Computed values

Formula, Case, Theory, Remark, Core-level Ga 2p3/2 binding-energy shift (relative to Ga bonded to 3 C in gaseous GaEt3) [eV]
(010) β-Ga2O3 hydroxylated to 5.8 bridging and 5.8 terminal OH/nm², "Ga atom (in C4H10Ga; bonded to 2 C, and to 2 O of the surface) of the adsorbed product of the step O-H* + GaEt3 → O-GaEt2* + C2H6, adsorbate coverage of 0.73 per nm²", HSE06 ΔSCF on r2SCAN+rVV10 geometries, not checked against measurements; the product may have lower forms, -0.68